Calculated properties

[DFT-PBE] LaAl2Ge2 [P-3m1], Si substituting for Ge, 1 in 12: mean density of states in a window of roughly ±0.4 eV centred on EF = 0.375 states/eV per atom
[DFT (LDA)] PbSnTe2 [P4/mmm], (1 1 0)-oriented surface, 12.7 Å film: computed Eg (direct) = 0.723 eV
[HSE03] BiGeScTe4, neutral bismuth-on-scandium antisite defect in a sheet, 28-atom cell (remark: doubtful): ionisation energy = 5.96 eV
[PBEsol+D3(BJ)] CdCl4Zn [C2/m], atomically thin sheet, 1 layer: ionisation energy = 7.68 eV